Compound & Symmetry & Functional & Result \\
\hline
monoclinic C12H8MnN8 & P21, No. 4 & r²SCAN+rVV10 & average Bader volume of Mn 10.7 Å^3; average Bader volume of C 10.0 Å^3; average Bader volume of N 14.2 Å^3; average Bader volume of H 6.5 Å^3 \\
monoclinic Co3Se2S2 & C2/m, No. 12 & DFT (r2SCAN) & average Bader volume of Co 9.9 Å^3; average Bader volume of Se 21.4 Å^3; average Bader volume of S 19.4 Å^3 \\